Calculated properties

With HSE, we obtain for SrCa3MgIn3 [R-3m] (ordered, space group R-3m, 25% unlike pairs) (remark: doubtful: it includes the strain energy of another functional's geometry) a formation energy of -0.39 eV/atom. Calculations on GdLaO3 [P63/mmc] with HSE06+BSE yield a refractive index at 589 nm with excitons of 2.018. With HSE, we obtain for Li2BaSiO4 [I-42m] a computed smallest direct gap of 6.505 eV and a median energy of the optical transitions of 12.67 eV. With BLYP, we obtain for Pd3Al [Fm-3m] (remark: doubtful: it includes the strain energy of another functional's geometry) an energy relative to the Pm-3m structure of 10.38 meV/atom. With LDA, we obtain for HfFeBC [P4/nmm] (remark: not the ground state; doubtful: it includes the strain energy of another functional's geometry) a formation energy of -0.64 eV/atom. Calculations on LiO2Br [P42/ncm] (on the lattice of LiO2Cl) with SevenNet-l3i5+D3(BJ) (machine-learned potential) yield a shear modulus (Hill average) of 11.89 GPa, a Young's modulus (Hill average) of 32.82 GPa, an elastic constant C11 of 55.85 GPa, an elastic constant C12 of 44.75 GPa, an elastic constant C13 of 40.18 GPa and an elastic constant C33 of 50.26 GPa. Calculations on CoRh3Bi4S4 [R3] with GGA-PBEsol yield a formation energy of -0.42 eV/atom. With PET-OMAD-S (machine-learned potential), we obtain for Ca3Cu4In2 [C2/m] a lowest optical phonon at the zone centre (negative if imaginary) of 60.77 cm⁻¹. Calculations on CeRuAsO [P4/nmm] with r²SCAN yield a bulk modulus of 106 GPa. With LDA, we obtain for Cd3Hg2Se5 [Imm2] (remark: doubtful: it includes the strain energy of another functional's geometry) a formation energy of -0.37 eV/atom. Calculations on FeNi5As [P4/mmm] (at a pressure of 7.5 GPa) with GGA-PBEsol yield a density of states within about 0.2 eV of the Fermi level of 0.515 states/eV per atom, a spin polarisation near the Fermi level of -21.09 %, a largest spin moment on one atom of 2.950 μB, a magnetocrystalline anisotropy (positive for an easy axis) of -0.012 meV/atom, a magnetocrystalline anisotropy per volume (positive for an easy axis) of -0.167 MJ/m³ and an orbital moment of the most magnetic element of 0.053 μB. With r2SCAN-L, we obtain for Cu3Au-type PtCu3 (+3% strain along [110], no Poisson relaxation) (remark: doubtful) a mean Fermi velocity of 5.715 10⁵ m/s.